Simulation summary

An ordered monolayer of the amine C18H39N (R-NH2 → RNH2*, R = octadecyl) on bare CoSi2(111), ending in a Si-Co-Si trilayer (coverage 3.28 molecules nm⁻², 2 per surface cell) was studied in r²SCAN+rVV10 on rev-vdW-DF2 geometries (remark: this kind of calculation missed its lab check; such changes were mostly too negative), where its work function change upon coating equals -2.91 eV.
Within r²SCAN, an ordered substitutional alloy with Sn occupying 1/16 of the Ge sites in Ge (Fd-3m, cubic) (neutral Ge15Sn supercell, space group F-43m, (111)[11-2] shear, all other stress components relaxed) is found to have a strain energy at 1.4% shear strain of 0.6 meV per atom, a strain energy at 3.5% shear strain of 3.8 meV per atom, a strain energy at 7% shear strain of 14.7 meV per atom, a strain energy at 10.5% shear strain of 31.6 meV per atom, a strain energy at 14% shear strain of 53.3 meV per atom and a strain energy at 17.5% shear strain of 78.9 meV per atom.
Within rev-vdW-DF2, SiH2I2 adsorbed on the CO-precovered (8.6 nm⁻²), Ni/Si-terminated NiSi(111) surface (cell cross-section 1.16 nm^2) (remark: the surface itself rearranges; it may split as it lands) is found to have a longest I-Si bond length in the adsorbate of 2.47 Å and a longest Si-H bond length in the adsorbate of 1.49 Å.
Within r²SCAN+rVV10, a surface O atom (bonded to 3 Zr, and to Mg of the adsorbate; 0.6 Å below the adsorbate-free surface's top heavy atom; one of 2 alike) beside intact adsorbed MgCp2 on bare monoclinic ZrO2(-111) (coverage 0.75 per nm²) (remark: partly dissociated, with a bond stretched by over 18%) is found to have a minimum O–Zr bond length of 2.15 Å, a maximum O–Zr bond length of 2.38 Å and an O–Mg bond length to the adsorbate of 2.12 Å.
Mn on Ga's site next to interstitial N in wurtzite GaN (P63mc) (charge +1, spin 2, about Cs symmetry, nucleus: Ga with 4 N at 1.93 to 1.96 Å, 3.22 Å from the atom with the most spin, mean of 2 alike) was studied in HSE (remark: a state with opposed spins is lower; not HSE06's ground state), where its ⁶⁹Ga quadrupole coupling constant equals -6.42 MHz, its EFG asymmetry parameter η equals 0.31, its Voronoi spin population of the atom equals 0.009 electrons, its spin-up minus spin-down s occupation in the atom's PAW sphere equals 0.004 electrons, its PAW-sphere p spin population of the atom equals 0.006 electrons and its atomic d spin population ρd (PAW sphere) equals 0.002 electrons.
Within PBEsol ΔSCF on r²SCAN+rVV10 geometries, a Si atom (bonded to 3 H and Si) of intact adsorbed Si2H6 on clean monoclinic HfO2(001) surface (areal coverage of 0.95 per square nanometer) (remark: not checked against measurements; the surface is metastable, as it has a lower form; at best metastable, as a reacted form is lower; a bond of the surface opens) is found to have a Si 2p3/2 XPS chemical shift referenced to the Si atom bonded to Si and 3 H in the free Si2H6 molecule of -0.47 eV.
One impact of a neutral 50 eV Kr atom on Cl-terminated Si0.5Ge0.5(100)-(2×1) (one Cl per dimer atom) (impinging normally, impact parameters 0.53 Å (Cl, 2.0 Å above the top) and 1.22 Å (Ge, at the top), slab 0 K) was studied in r²SCAN molecular dynamics (remark: not checked against measurements; the slab is thin for this impact; a longer run might end differently; one trajectory, not a mean), where its number of slab bonds broken and not re-formed between the remaining atoms after relaxation equals 6 and its number of bonds created between the surviving slab atoms after relaxation equals 11.
O vacancy with added Cl near the amorphous HfO2/amorphous SiO2 interface (z = 1.2 Å into amorphous HfO2, with z = 0 at interface 1) was studied in r²SCAN (remark: one site in one model; includes a wider rearrangement of the stack; not checked against measurements), where its binding energy Eb referenced to an isolated Cl atom, positive for a bound state, with the defect charge unchanged at +1 equals 5.05 eV.